HSE06-D3(BJ) on r²SCAN+rVV10 geometries predicts that the 2D heterojunction of monolayer PtSe₂ and polar α-In₂Se₃-structured monolayer Al₂Se₃ (1×1 on 1×1 cells, the polar layer strained to fit, the polar layer's dipole away from PtSe2, which lies on its sixfold side) (remark: not checked against measurements) has a vacuum-to-vacuum electrostatic potential step (top minus bottom) of -2.147 V.